formula & symmetry & case & functional & remark & volume per atom [Å^3/atom] \\
\hline
AgGaGeS$_4$ & I-4 & - & DFT (LDA) & - & 21.0 \\
PdNi2Sn & P4/mmm & - & DFT-r2SCAN & - & 13.8 \\
BeGaAlSe$_4$ (beryllium gallium aluminum selenide) & I-4 & - & PET-OMAD-S (machine-learned potential) & - & 22.0 \\
LiLuPdSn & F-43m & - & r2SCAN+rVV10 & - & 17.9 \\
Ta$_8$Si$_3$C & P-3m1 & - & DFT-r2SCAN & - & 16.7 \\
SrLa2S2F4 & I4/mmm & - & PET-MAD-S 1.6 (machine-learned potential) & - & 18.1 \\
RhPtSi (rhodium platinum silicide) & F-43m & - & DFT-PBEsol & - & 14.6 \\
Pt-Cu compound Pt$_3$Cu & P6$_3$/mmc & - & EAM (force field) & - & 14.0 \\
zinc-blende BeSe & F-43m & +0.5% biaxial strain in the (001) plane & DFT-PBEsol & - & 17.0 \\
Mg-Nb-Cu compound Mg$_2$NbCu$_3$ & P4/mmm & - & BEEF-vdW & - & 15.6 \\
RhYF₆ & R3̄ & - & r2SCAN-L & doubtful: it relaxed to a cell whose proportions differ from the given one's by over 8% & 14.3 \\
Cu2SiS2Se & Imm2 & - & DFT-PBEsol & - & 18.1 \\
NaSnBr3 & Cmc21 & +0.5% biaxial strain in the (010) plane & rVV10 & - & 32.3 \\
Ag2In4Ni2Bi3Sb & C2 & - & DFT-PBEsol & - & 21.7 \\
Sn$_6$Si$_3$Ge & R3m & - & HISS & - & 28.4 \\
Mg-Sc-Zn-Cu compound Mg$_4$Sc$_4$ZnCu & Cmmm & - & DFT (LDA) & doubtful: it relaxed to a cell whose proportions differ from the given one's by over 8% & 19.6 \\